{"formula": "trigonal CdGeSb2Te5", "sg": "P3m1", "xc": "rev-vdW-DF2", "cell parameter a [Å]": 4.320, "length of lattice vector c [Å]": 16.90, "theoretical density [g cm⁻³]": 6.483, "average nearest-neighbor distance [Å]": 3.014, "minimum first-shell coordination distance d_min of Cd [Å]": 3.022, "longest Cd–neighbour distance in the first coordination sphere [Å]": 3.042}
{"formula": "rhombohedral YInGa2O6", "sg": "R32", "xc": "GGA-PBEsol", "heat of formation [eV atom⁻¹]": -2.2}
{"formula": "hexagonal ordered Ge0.5Si0.5C", "sg": "P-6m2", "case": "+0.75% (0001) biaxial strain", "xc": "MACE-MPA-0+D3(BJ) (machine-learned potential)", "strain energy [meV atom⁻¹]": 2.670, "⟨σ∥⟩ (tension positive) [GPa]": 3.621}
{"formula": "trigonal Ta3Mo3C4", "sg": "P3m1", "xc": "GGA-PBE", "heat of formation [eV atom⁻¹]": -0.3}
{"formula": "trigonal HfZr2Se6", "sg": "P-3m1", "xc": "GGA-PBEsol", "heat of formation [eV atom⁻¹]": -1.0}
{"formula": "defect chalcopyrite CdIn2Se4", "sg": "I-4", "xc": "PET-MAD-S 1.6 (machine-learned potential)", "average volume per atom [Å^3/atom]": 29}
{"formula": "hexagonal CaCuP", "sg": "P63/mmc", "xc": "PW91", "remark": "doubtful: the average over energy may be far from the value at the Fermi level itself, and can even change the other way", "near-Fermi-level density of states (DOS, window half-width ≈ 0.2 eV) [states/eV per atom]": 0.088}
{"formula": "orthorhombic Ba2LaFe3O7", "sg": "Fmmm", "xc": "PBE+U", "average volume per atom [Å^3/atom]": 15}